Simulation summary

reaction Ni(dmap)2* → Ni(CH3N(CH3)CHCH(CH3)O)(dmap)* + H* on Ni/Si-terminated NiSi(111), dmap: 1-dimethylamino-2-propoxide by harmonic transition-state theory on rev-vdW-DF2 (remark: this method missed its lab check on barriers; the surface itself rearranges; DFT didn't follow the whole path) → log10 of the forward rate constant in s⁻¹ (200 °C) -6.0, log10 of the forward rate constant in s⁻¹ (300 °C) -2.7, log10 of the forward rate constant in s⁻¹ (400 °C) -0.4, log10 of the backward rate constant in s⁻¹ (300 °C, per site at unit coverages) -20.0, log10 of the reaction probability per collision from the gas (300 °C) -0.1
dissociation of adsorbed SiO into adsorbed O and adsorbed Si on the Si-terminated Mo5Si3(110) surface by harmonic transition-state theory on optB88-vdW//rev-vdW-DF2 (remark: the same calculation in rev-vdW-DF2 missed its lab check on barriers) → log10 of the forward rate constant in s⁻¹ (200 °C) 8.2, log10 of the forward rate constant in s⁻¹ (300 °C) 9.0, log10 of the forward rate constant in s⁻¹ (400 °C) 9.6, log10 of the backward rate constant in s⁻¹ (300 °C, per site at unit coverages) 8.0, log10 of the reaction probability per collision from the gas (300 °C) 0.0
surface reaction CH3NHCH_ads → CH3NHC_ads + H_ads on single-crystal Ir(111) by harmonic transition-state theory on rev-vdW-DF2 (remark: this method missed its lab check on barriers) → log10 of the forward rate constant in s⁻¹ (200 °C) 6.3, log10 of the forward rate constant in s⁻¹ (300 °C) 7.6, log10 of the forward rate constant in s⁻¹ (400 °C) 8.5, log10 of the backward rate constant in s⁻¹ (300 °C, per site at unit coverages) 2.3
reaction MoH(NH3)Cp2* → MoH(NH2)Cp2* + H* on Mo/N-terminated β-Mo2N(001) by harmonic transition-state theory on optB88-vdW//rev-vdW-DF2 (remark: the same calculation in rev-vdW-DF2 missed its lab check on barriers) → log10 of the forward rate constant in s⁻¹ (200 °C) 0.6, log10 of the forward rate constant in s⁻¹ (300 °C) 2.6, log10 of the forward rate constant in s⁻¹ (400 °C) 4.0, log10 of the backward rate constant in s⁻¹ (300 °C, per site at unit coverages) -5.1
CH3N* → CH3* + N* on Al/Co-terminated CoAl(110) by harmonic transition-state theory on RPBE//rev-vdW-DF2 → log10 of the forward rate constant in s⁻¹ (200 °C) -4.4, log10 of the forward rate constant in s⁻¹ (300 °C) -1.2, log10 of the forward rate constant in s⁻¹ (400 °C) 1.0, log10 of the backward rate constant in s⁻¹ (300 °C, per site at unit coverages) -0.3
surface reaction CH3CH2NHCH3_ads → CH3CHNHCH3_ads + H_ads on single-crystal Rh(111) by harmonic transition-state theory on rev-vdW-DF2 (remark: this method missed its lab check on barriers) → log10 of the forward rate constant in s⁻¹ (200 °C) 7.3, log10 of the forward rate constant in s⁻¹ (300 °C) 8.3, log10 of the forward rate constant in s⁻¹ (400 °C) 8.9, log10 of the backward rate constant in s⁻¹ (300 °C, per site at unit coverages) 5.7, log10 of the reaction probability per collision from the gas (300 °C) 0.0
decomposition of surface-bound SiI3OCH3 to surface-bound CH3O and SiI3 on silicon-terminated NbSi2(10-12) by harmonic transition-state theory on RPBE//rev-vdW-DF2 (remark: the path may rise further; a lower path, on which other bonds change too, may exist; only an estimate, as no saddle converged; further bonds break past the saddle; the reactant is unbound in this method, so this means little) → log10 of the forward rate constant in s⁻¹ (200 °C) 6.9, log10 of the forward rate constant in s⁻¹ (300 °C) 8.0, log10 of the forward rate constant in s⁻¹ (400 °C) 8.8
surface reaction H2O(ads) + F(ads) → HF(ads) + OH(ads) on Co(0001) by harmonic transition-state theory on RPBE//rev-vdW-DF2 → log10 of the forward rate constant in s⁻¹ (200 °C, per site at unit coverages) 9.7, log10 of the forward rate constant in s⁻¹ (300 °C, per site at unit coverages) 10.0, log10 of the forward rate constant in s⁻¹ (400 °C, per site at unit coverages) 10.2, log10 of the backward rate constant in s⁻¹ (300 °C, per site at unit coverages) 10.1
N(CH3)2(a) + HCOOH(a) → HN(CH3)2(a) + HCOO(a) on a W(110) surface by harmonic transition-state theory on optB88-vdW//rev-vdW-DF2 (remark: the same calculation in rev-vdW-DF2 missed its lab check on barriers) → log10 of the forward rate constant in s⁻¹ (200 °C, per site at unit coverages) 8.0, log10 of the forward rate constant in s⁻¹ (300 °C, per site at unit coverages) 8.8, log10 of the forward rate constant in s⁻¹ (400 °C, per site at unit coverages) 9.4, log10 of the backward rate constant in s⁻¹ (300 °C, per site at unit coverages) 5.7
splitting of an adsorbed C2H2 molecule into 2 CH adspecies on Cu(111) by harmonic transition-state theory on optB88-vdW//rev-vdW-DF2 (remark: the same calculation in rev-vdW-DF2 missed its lab check on barriers; the saddle has no imaginary mode on a rigid slab) → log10 of the forward rate constant in s⁻¹ (200 °C) -8.4, log10 of the forward rate constant in s⁻¹ (300 °C) -4.7, log10 of the forward rate constant in s⁻¹ (400 °C) -2.1, log10 of the backward rate constant in s⁻¹ (300 °C, per site at unit coverages) 10.5, log10 of the reaction probability per collision from the gas (300 °C) -10.0
the reaction (CH3)3CNH* → (CH3)3CN* + H* on Mo(111) by harmonic transition-state theory on rev-vdW-DF2 (remark: this method missed its lab check on barriers) → log10 of the forward rate constant in s⁻¹ (200 °C) 5.5, log10 of the forward rate constant in s⁻¹ (300 °C) 6.9, log10 of the forward rate constant in s⁻¹ (400 °C) 8.0, log10 of the backward rate constant in s⁻¹ (300 °C, per site at unit coverages) 3.8
decomposition of adsorbed HCl to adsorbed atomic Cl and H on silicon-terminated IrSi(011) (b < a < c axis convention) by harmonic transition-state theory on optB88-vdW//rev-vdW-DF2 (remark: the same calculation in rev-vdW-DF2 missed its lab check on barriers) → log10 of the forward rate constant in s⁻¹ (200 °C) 11.8, log10 of the forward rate constant in s⁻¹ (300 °C) 11.9, log10 of the forward rate constant in s⁻¹ (400 °C) 11.9, log10 of the backward rate constant in s⁻¹ (300 °C, per site at unit coverages) 1.3, log10 of the reaction probability per collision from the gas (300 °C) -0.1
c-[C(CH(CH2)(CH3))CHCC(CH3)(O)CHCH]* + O* → c-[C(CH(CH2)2)CHCC(CH3)(O)CHCH]* + OH* on Ru(10-15) by harmonic transition-state theory on rev-vdW-DF2 (remark: this method missed its lab check on barriers) → log10 of the forward rate constant in s⁻¹ (200 °C, per site at unit coverages) -5.2, log10 of the forward rate constant in s⁻¹ (300 °C, per site at unit coverages) -2.1, log10 of the forward rate constant in s⁻¹ (400 °C, per site at unit coverages) 0.0, log10 of the backward rate constant in s⁻¹ (300 °C, per site at unit coverages) 1.6
reaction Sc(acac)* + H* → Sc* + Hacac* on Al/Sc-terminated Al3Sc(111), Hacac: acetylacetone (enol), acac: acetylacetonate by harmonic transition-state theory on rev-vdW-DF2 (remark: this method missed its lab check on barriers; the saddle is only one stage's, and another may be higher; the barrier may be too low, as DFT didn't follow the whole path; DFT didn't follow the whole path) → log10 of the forward rate constant in s⁻¹ (200 °C, per site at unit coverages) -25.7, log10 of the forward rate constant in s⁻¹ (300 °C, per site at unit coverages) -18.8, log10 of the forward rate constant in s⁻¹ (400 °C, per site at unit coverages) -14.0, log10 of the backward rate constant in s⁻¹ (300 °C, per site at unit coverages) 4.6
C–H bond cleavage in adsorbed cyclopentadienyl to give cyclo[CCHCHCHCH]* + H* on Al/Ir-terminated IrAl(110) by harmonic transition-state theory on r2SCAN+rVV10//rev-vdW-DF2 (remark: the same calculation in rev-vdW-DF2 missed its lab check on barriers) → log10 of the forward rate constant in s⁻¹ (200 °C) 4.8, log10 of the forward rate constant in s⁻¹ (300 °C) 6.3, log10 of the forward rate constant in s⁻¹ (400 °C) 7.4, log10 of the backward rate constant in s⁻¹ (300 °C, per site at unit coverages) 7.9
CHNH2* → NH2* + CH* reaction on aluminum-terminated γ-TiAl(110) by harmonic transition-state theory on rev-vdW-DF2 (remark: this method missed its lab check on barriers) → log10 of the forward rate constant in s⁻¹ (200 °C) 8.5, log10 of the forward rate constant in s⁻¹ (300 °C) 9.3, log10 of the forward rate constant in s⁻¹ (400 °C) 10.0, log10 of the backward rate constant in s⁻¹ (300 °C, per site at unit coverages) -3.4
Ti(NH)Br2* → Ti(NH)Br* + Br* on N/Ti-terminated TiN(100) by harmonic transition-state theory on optB88-vdW//rev-vdW-DF2 (remark: the same calculation in rev-vdW-DF2 missed its lab check on barriers) → log10 of the forward rate constant in s⁻¹ (200 °C) 2.0, log10 of the forward rate constant in s⁻¹ (300 °C) 3.9, log10 of the forward rate constant in s⁻¹ (400 °C) 5.2, log10 of the backward rate constant in s⁻¹ (300 °C, per site at unit coverages) 10.8
cyclo[CH(SiH)CHCHCHCH](ad) → C5H5(ad) + SiH(ad) reaction on the Si termination of TiSi(210) (unit cell with b < c < a) by harmonic transition-state theory on RPBE//rev-vdW-DF2 → log10 of the forward rate constant in s⁻¹ (200 °C) 6.2, log10 of the forward rate constant in s⁻¹ (300 °C) 7.5, log10 of the forward rate constant in s⁻¹ (400 °C) 8.4, log10 of the backward rate constant in s⁻¹ (300 °C, per site at unit coverages) 5.5
bond cleavage in Ta(NH)I2* yielding TaNI2* + H* on ε-TaN(10-11) terminated by N atoms by harmonic transition-state theory on RPBE//rev-vdW-DF2 → log10 of the forward rate constant in s⁻¹ (200 °C) 3.1, log10 of the forward rate constant in s⁻¹ (300 °C) 4.8, log10 of the forward rate constant in s⁻¹ (400 °C) 6.0, log10 of the backward rate constant in s⁻¹ (300 °C, per site at unit coverages) -1.0
SiCl3OCH(CH3)2(ads) → CH3CH(CH3)O(ads) + SiCl3(ads) on C49-TiSi2(021) (Si termination, a < c < b) by harmonic transition-state theory on r2SCAN+rVV10//rev-vdW-DF2 (remark: the same calculation in rev-vdW-DF2 missed its lab check on barriers; a lower path, on which other bonds change too, may exist) → log10 of the forward rate constant in s⁻¹ (200 °C) -4.4, log10 of the forward rate constant in s⁻¹ (300 °C) -1.7, log10 of the forward rate constant in s⁻¹ (400 °C) 0.3, log10 of the backward rate constant in s⁻¹ (300 °C, per site at unit coverages) -10.6, log10 of the reaction probability per collision from the gas (300 °C) -14.3
the reaction cyclo[CH(SiH2)CHCHCHCH]* → cyclo[CH(SiH)CHCHCHCH]* + H* on Si-terminated ZrSi2(021) (axes c < a < b) by harmonic transition-state theory on r2SCAN+rVV10//rev-vdW-DF2 (remark: the same calculation in rev-vdW-DF2 missed its lab check on barriers) → log10 of the forward rate constant in s⁻¹ (200 °C) 7.4, log10 of the forward rate constant in s⁻¹ (300 °C) 8.4, log10 of the forward rate constant in s⁻¹ (400 °C) 9.1, log10 of the backward rate constant in s⁻¹ (300 °C, per site at unit coverages) 5.6
the reaction Ni(dmap)* → Ni(CH3N(CH2)CH2CH(CH3)O)* + H* on Ni(111), dmap: 1-dimethylamino-2-propoxide by harmonic transition-state theory on optB88-vdW//rev-vdW-DF2 (remark: the same calculation in rev-vdW-DF2 missed its lab check on barriers) → log10 of the forward rate constant in s⁻¹ (200 °C) 0.5, log10 of the forward rate constant in s⁻¹ (300 °C) 2.6, log10 of the forward rate constant in s⁻¹ (400 °C) 4.1, log10 of the backward rate constant in s⁻¹ (300 °C, per site at unit coverages) 3.0
dissociation step CHCHCHCC(a) → CHCHCH(a) + C2(a) on the Si-terminated (10-11) slab of hexagonal MoSi2 by harmonic transition-state theory on r2SCAN+rVV10//rev-vdW-DF2 (remark: the same calculation in rev-vdW-DF2 missed its lab check on barriers) → log10 of the forward rate constant in s⁻¹ (200 °C) -11.3, log10 of the forward rate constant in s⁻¹ (300 °C) -7.0, log10 of the forward rate constant in s⁻¹ (400 °C) -4.0, log10 of the backward rate constant in s⁻¹ (300 °C, per site at unit coverages) -2.9
conversion of Al(N(CH3)2)3 and TiBr4 into Al(N(CH3)2)3Br and TiBr3 (all adsorbed) on the aluminum-terminated (110) face of Al3Ti by harmonic transition-state theory on optB88-vdW//rev-vdW-DF2 (remark: the same calculation in rev-vdW-DF2 missed its lab check on barriers; the program warned about an electronic state) → log10 of the forward rate constant in s⁻¹ (200 °C, per site at unit coverages) 2.1, log10 of the forward rate constant in s⁻¹ (300 °C, per site at unit coverages) 4.1, log10 of the forward rate constant in s⁻¹ (400 °C, per site at unit coverages) 5.5, log10 of the backward rate constant in s⁻¹ (300 °C, per site at unit coverages) 8.0
reaction Hf(N(CH3)2)* + H* → Hf* + HN(CH3)2* on Si-terminated HfSi(210) (axes b < c < a) by harmonic transition-state theory on optB88-vdW//rev-vdW-DF2 (remark: the same calculation in rev-vdW-DF2 missed its lab check on barriers; a lower minimum lies just before the saddle; only an estimate, as no saddle converged) → log10 of the forward rate constant in s⁻¹ (200 °C, per site at unit coverages) -2.6, log10 of the forward rate constant in s⁻¹ (300 °C, per site at unit coverages) 0.2, log10 of the forward rate constant in s⁻¹ (400 °C, per site at unit coverages) 2.1
CH3CC* → CH2CC* + H* on Co/Si-terminated CoSi(100) by harmonic transition-state theory on RPBE//rev-vdW-DF2 → log10 of the forward rate constant in s⁻¹ (200 °C) 0.0, log10 of the forward rate constant in s⁻¹ (300 °C) 2.2, log10 of the forward rate constant in s⁻¹ (400 °C) 3.7, log10 of the backward rate constant in s⁻¹ (300 °C, per site at unit coverages) 9.2
splitting of surface-bound Si2H6 into 2 surface-bound SiH3 fragments on silicon-terminated CoSi2(111) by harmonic transition-state theory on RPBE//rev-vdW-DF2 (remark: an adsorbed state has a lower form, perhaps behind a barrier; the reactant is unbound in this method, so this means little) → log10 of the forward rate constant in s⁻¹ (200 °C) 1.2, log10 of the forward rate constant in s⁻¹ (300 °C) 2.9, log10 of the forward rate constant in s⁻¹ (400 °C) 4.2
surface step Si2H6* + F* ⟶ SiH3SiH2* + HF* on TaSi2(10-12) terminated by Si by harmonic transition-state theory on RPBE//rev-vdW-DF2 (remark: an adsorbate has partly split; a lower path, on which other bonds change too, may exist; a much lower path may exist) → log10 of the forward rate constant in s⁻¹ (200 °C, per site at unit coverages) -8.6, log10 of the forward rate constant in s⁻¹ (300 °C, per site at unit coverages) -4.5, log10 of the forward rate constant in s⁻¹ (400 °C, per site at unit coverages) -1.6
dissociation of adsorbed Pt(CH3) into adsorbed Pt and CH3 on the Si-terminated (011) surface of PtSi (lattice parameters b < a < c) by harmonic transition-state theory on rev-vdW-DF2 (remark: this method missed its lab check on barriers; the barrier may be too low, as DFT didn't follow the whole path; an earlier saddle may be higher) → log10 of the forward rate constant in s⁻¹ (200 °C) 8.0, log10 of the forward rate constant in s⁻¹ (300 °C) 8.7, log10 of the forward rate constant in s⁻¹ (400 °C) 9.1, log10 of the backward rate constant in s⁻¹ (300 °C, per site at unit coverages) 4.8
the reaction H2O* + O* → 2 OH* on Al-terminated θ-CuAl2(001) by harmonic transition-state theory on r2SCAN+rVV10//rev-vdW-DF2 (remark: the same calculation in rev-vdW-DF2 missed its lab check on barriers) → log10 of the forward rate constant in s⁻¹ (200 °C, per site at unit coverages) 12.7, log10 of the forward rate constant in s⁻¹ (300 °C, per site at unit coverages) 12.7, log10 of the forward rate constant in s⁻¹ (400 °C, per site at unit coverages) 12.7, log10 of the backward rate constant in s⁻¹ (300 °C, per site at unit coverages) 8.1
elementary step C2H2_ads → 2 CH_ads at the Si-terminated tetragonal WSi2(112) surface by harmonic transition-state theory on rev-vdW-DF2 (remark: this method missed its lab check on barriers; the surface itself rearranges) → log10 of the forward rate constant in s⁻¹ (200 °C) 3.4, log10 of the forward rate constant in s⁻¹ (300 °C) 5.1, log10 of the forward rate constant in s⁻¹ (400 °C) 6.3, log10 of the backward rate constant in s⁻¹ (300 °C, per site at unit coverages) -1.4, log10 of the reaction probability per collision from the gas (300 °C) 0.0
the reaction AlCl3* → AlCl2* + Cl* on Al/Rh-terminated RhAl(110) by harmonic transition-state theory on rev-vdW-DF2 (remark: this method missed its lab check on barriers; it probably has a faster way to split) → log10 of the forward rate constant in s⁻¹ (200 °C) 12.9, log10 of the forward rate constant in s⁻¹ (300 °C) 12.9, log10 of the forward rate constant in s⁻¹ (400 °C) 12.8, log10 of the backward rate constant in s⁻¹ (300 °C, per site at unit coverages) 11.1, log10 of the reaction probability per collision from the gas (300 °C) 0.0